Calculated properties

* strontium indium aluminum silicide (Sr3InAlSi2) (Imm2): r2SCAN meta-GGA plasma frequency 2.37 eV, rms Fermi velocity 4.88 ×10⁵ m/s, resistivity times mean free path 43.9 ×10⁻¹⁶ Ω m², lowest plasma frequency 0.83 eV, highest plasma frequency 3.03 eV, resistivity times mean free path along best axis 24.9 ×10⁻¹⁶ Ω m²
* BaTi2As2 (I4/mmm): r2SCAN meta-GGA plasma frequency 2.82 eV, rms Fermi velocity 3.00 ×10⁵ m/s, resistivity times mean free path 18.9 ×10⁻¹⁶ Ω m², lowest plasma frequency 2.36 eV, highest plasma frequency 3.03 eV, resistivity times mean free path along best axis 16.4 ×10⁻¹⁶ Ω m²
* Ca3GaAlSn2 intermetallic (Imm2): r2SCAN meta-GGA plasma frequency 2.62 eV, rms Fermi velocity 5.30 ×10⁵ m/s, resistivity times mean free path 39.6 ×10⁻¹⁶ Ω m², lowest plasma frequency 1.25 eV, highest plasma frequency 3.09 eV, resistivity times mean free path along best axis 25.5 ×10⁻¹⁶ Ω m²
* Pd6In2B (Fm-3m): r2SCAN meta-GGA plasma frequency 4.22 eV, rms Fermi velocity 5.14 ×10⁵ m/s, resistivity times mean free path 15.3 ×10⁻¹⁶ Ω m²
* La4GeSi3 (Pmm2): r2SCAN meta-GGA plasma frequency 2.81 eV, rms Fermi velocity 4.07 ×10⁵ m/s, resistivity times mean free path 26.1 ×10⁻¹⁶ Ω m², lowest plasma frequency 1.78 eV, highest plasma frequency 3.88 eV, resistivity times mean free path along best axis 14.4 ×10⁻¹⁶ Ω m²
* niobium chromium silicide (NbCrSi) (P-62m): r2SCAN meta-GGA plasma frequency 1.96 eV, rms Fermi velocity 2.17 ×10⁵ m/s, resistivity times mean free path 30.9 ×10⁻¹⁶ Ω m², lowest plasma frequency 1.81 eV, highest plasma frequency 2.24 eV, resistivity times mean free path along best axis 24.9 ×10⁻¹⁶ Ω m²
* manganese iron arsenide (Mn2FeAs2) (Ibam): r2SCAN meta-GGA plasma frequency 1.76 eV, rms Fermi velocity 3.09 ×10⁵ m/s, resistivity times mean free path 56.0 ×10⁻¹⁶ Ω m², lowest plasma frequency 1.45 eV, highest plasma frequency 2.18 eV, resistivity times mean free path along best axis 46.6 ×10⁻¹⁶ Ω m²
* Sr2Ag4In3Ga intermetallic (P-4m2): r2SCAN meta-GGA plasma frequency 5.51 eV, rms Fermi velocity 7.44 ×10⁵ m/s, resistivity times mean free path 12.6 ×10⁻¹⁶ Ω m², lowest plasma frequency 4.21 eV, highest plasma frequency 6.05 eV, resistivity times mean free path along best axis 10.3 ×10⁻¹⁶ Ω m²
* SrRh2Cu4 intermetallic (I4/mmm): r2SCAN meta-GGA plasma frequency 4.23 eV, rms Fermi velocity 4.62 ×10⁵ m/s, resistivity times mean free path 13.4 ×10⁻¹⁶ Ω m², lowest plasma frequency 4.08 eV, highest plasma frequency 4.51 eV, resistivity times mean free path along best axis 12.0 ×10⁻¹⁶ Ω m²
* YCu4In6 intermetallic (I-42m): r2SCAN meta-GGA plasma frequency 4.19 eV, rms Fermi velocity 6.91 ×10⁵ m/s, resistivity times mean free path 20.9 ×10⁻¹⁶ Ω m², lowest plasma frequency 3.72 eV, highest plasma frequency 4.40 eV, resistivity times mean free path along best axis 19.1 ×10⁻¹⁶ Ω m²
* bismuth gold oxide (Bi4Au3O12) (Im-3): r2SCAN meta-GGA plasma frequency 2.29 eV, rms Fermi velocity 4.57 ×10⁵ m/s, resistivity times mean free path 43.1 ×10⁻¹⁶ Ω m²
* iron zinc boride (Fe5Zn2B2) (Cmce): r2SCAN meta-GGA plasma frequency 3.26 eV, rms Fermi velocity 3.06 ×10⁵ m/s, resistivity times mean free path 17.0 ×10⁻¹⁶ Ω m², lowest plasma frequency 2.92 eV, highest plasma frequency 3.50 eV, resistivity times mean free path along best axis 13.2 ×10⁻¹⁶ Ω m²
* V3Zn3Al intermetallic (P6_3/m): r2SCAN meta-GGA plasma frequency 1.76 eV, rms Fermi velocity 1.66 ×10⁵ m/s, resistivity times mean free path 28.2 ×10⁻¹⁶ Ω m², lowest plasma frequency 1.43 eV, highest plasma frequency 2.27 eV, resistivity times mean free path along best axis 17.9 ×10⁻¹⁶ Ω m²
* Zr2CoNi9 intermetallic (P4/mmm): r2SCAN meta-GGA plasma frequency 2.49 eV, rms Fermi velocity 1.94 ×10⁵ m/s, resistivity times mean free path 22.1 ×10⁻¹⁶ Ω m², lowest plasma frequency 2.12 eV, highest plasma frequency 2.65 eV, resistivity times mean free path along best axis 18.5 ×10⁻¹⁶ Ω m²
* yttrium telluride (YTe5) (Cmcm): r2SCAN+rVV10 plasma frequency 3.49 eV, rms Fermi velocity 8.27 ×10⁵ m/s, resistivity times mean free path 34.9 ×10⁻¹⁶ Ω m², lowest plasma frequency 0.28 eV, highest plasma frequency 4.89 eV, resistivity times mean free path along best axis 17.5 ×10⁻¹⁶ Ω m²
* magnesium nickel silicide (MgNi3Si6) (R-3m): r2SCAN meta-GGA plasma frequency 5.22 eV, rms Fermi velocity 8.37 ×10⁵ m/s, resistivity times mean free path 15.7 ×10⁻¹⁶ Ω m², lowest plasma frequency 4.45 eV, highest plasma frequency 5.57 eV, resistivity times mean free path along best axis 14.2 ×10⁻¹⁶ Ω m²
* platinum copper indium boride (Pt4Cu2In2B) (I4/mmm): r2SCAN meta-GGA plasma frequency 5.46 eV, rms Fermi velocity 6.39 ×10⁵ m/s, resistivity times mean free path 12.9 ×10⁻¹⁶ Ω m², lowest plasma frequency 4.88 eV, highest plasma frequency 6.47 eV, resistivity times mean free path along best axis 10.5 ×10⁻¹⁶ Ω m²
* Cu2Au8In (C2/m): r2SCAN meta-GGA plasma frequency 7.35 eV, rms Fermi velocity 11.3 ×10⁵ m/s, resistivity times mean free path 10.7 ×10⁻¹⁶ Ω m², lowest plasma frequency 7.18 eV, highest plasma frequency 7.49 eV, resistivity times mean free path along best axis 10.2 ×10⁻¹⁶ Ω m²
* Y4Ni3In16 (P4/mmm): r2SCAN meta-GGA plasma frequency 3.47 eV, rms Fermi velocity 5.23 ×10⁵ m/s, resistivity times mean free path 23.1 ×10⁻¹⁶ Ω m², lowest plasma frequency 2.42 eV, highest plasma frequency 3.89 eV, resistivity times mean free path along best axis 18.7 ×10⁻¹⁶ Ω m²
* Cu8Ga intermetallic (I4/mmm): r2SCAN meta-GGA plasma frequency 8.04 eV, rms Fermi velocity 10.1 ×10⁵ m/s, resistivity times mean free path 7.93 ×10⁻¹⁶ Ω m², lowest plasma frequency 7.90 eV, highest plasma frequency 8.33 eV, resistivity times mean free path along best axis 7.30 ×10⁻¹⁶ Ω m²
* lithium silver germanide (LiAg2Ge) (Fm-3m): r2SCAN meta-GGA plasma frequency 6.81 eV, rms Fermi velocity 11.0 ×10⁵ m/s, resistivity times mean free path 11.8 ×10⁻¹⁶ Ω m²
* Zr3NiRu2 intermetallic (P4/mmm): r2SCAN meta-GGA plasma frequency 3.17 eV, rms Fermi velocity 4.30 ×10⁵ m/s, resistivity times mean free path 23.9 ×10⁻¹⁶ Ω m², lowest plasma frequency 2.75 eV, highest plasma frequency 3.36 eV, resistivity times mean free path along best axis 21.6 ×10⁻¹⁶ Ω m²
* dysprosium nickel phosphide (Dy2Ni12P7) (P-6): r2SCAN meta-GGA plasma frequency 1.89 eV, rms Fermi velocity 1.86 ×10⁵ m/s, resistivity times mean free path 28.8 ×10⁻¹⁶ Ω m², lowest plasma frequency 1.19 eV, highest plasma frequency 2.82 eV, resistivity times mean free path along best axis 14.2 ×10⁻¹⁶ Ω m²
* Cr2Ni5Rh2 intermetallic (C2/m): r2SCAN meta-GGA plasma frequency 2.66 eV, rms Fermi velocity 1.70 ×10⁵ m/s, resistivity times mean free path 13.1 ×10⁻¹⁶ Ω m², lowest plasma frequency 2.53 eV, highest plasma frequency 2.81 eV, resistivity times mean free path along best axis 12.4 ×10⁻¹⁶ Ω m²
* yttrium iron silicide (Y2FeSi) (Amm2): r2SCAN meta-GGA plasma frequency 1.26 eV, rms Fermi velocity 2.97 ×10⁵ m/s, resistivity times mean free path 103 ×10⁻¹⁶ Ω m², lowest plasma frequency 0.76 eV, highest plasma frequency 1.63 eV, resistivity times mean free path along best axis 74.1 ×10⁻¹⁶ Ω m²
* erbium disilicide (ErSi2) (Cmcm): r2SCAN meta-GGA plasma frequency 5.15 eV, rms Fermi velocity 6.95 ×10⁵ m/s, resistivity times mean free path 14.1 ×10⁻¹⁶ Ω m², lowest plasma frequency 2.74 eV, highest plasma frequency 6.15 eV, resistivity times mean free path along best axis 10.6 ×10⁻¹⁶ Ω m²
* titanium iron germanide (Ti3Fe4Ge4) (Immm): r2SCAN meta-GGA plasma frequency 2.31 eV, rms Fermi velocity 2.27 ×10⁵ m/s, resistivity times mean free path 22.8 ×10⁻¹⁶ Ω m², lowest plasma frequency 1.91 eV, highest plasma frequency 2.50 eV, resistivity times mean free path along best axis 19.4 ×10⁻¹⁶ Ω m²
* MgRhPdCu intermetallic (F-43m): r2SCAN meta-GGA plasma frequency 4.93 eV, rms Fermi velocity 4.00 ×10⁵ m/s, resistivity times mean free path 8.80 ×10⁻¹⁶ Ω m²
* strontium palladium platinum nitride (Sr6Pd2PtN) (P2_1/c): r2SCAN meta-GGA plasma frequency 1.95 eV, rms Fermi velocity 2.63 ×10⁵ m/s, resistivity times mean free path 37.1 ×10⁻¹⁶ Ω m², lowest plasma frequency 1.82 eV, highest plasma frequency 2.10 eV, resistivity times mean free path along best axis 31.6 ×10⁻¹⁶ Ω m²
* rhodium vanadium telluride (RhVTe4) (Cm): r2SCAN+rVV10 plasma frequency 1.91 eV, rms Fermi velocity 2.65 ×10⁵ m/s, resistivity times mean free path 39.4 ×10⁻¹⁶ Ω m², lowest plasma frequency 1.16 eV, highest plasma frequency 2.60 eV, resistivity times mean free path along best axis 21.4 ×10⁻¹⁶ Ω m²
* tungsten molybdenum silicide (WMo4Si3) (I4/mcm): r2SCAN meta-GGA plasma frequency 3.42 eV, rms Fermi velocity 3.64 ×10⁵ m/s, resistivity times mean free path 16.1 ×10⁻¹⁶ Ω m², lowest plasma frequency 3.14 eV, highest plasma frequency 3.55 eV, resistivity times mean free path along best axis 14.9 ×10⁻¹⁶ Ω m²
* Ba2Pd3As3 (Immm): r2SCAN meta-GGA plasma frequency 3.16 eV, rms Fermi velocity 5.09 ×10⁵ m/s, resistivity times mean free path 27.7 ×10⁻¹⁶ Ω m², lowest plasma frequency 2.54 eV, highest plasma frequency 3.61 eV, resistivity times mean free path along best axis 21.4 ×10⁻¹⁶ Ω m²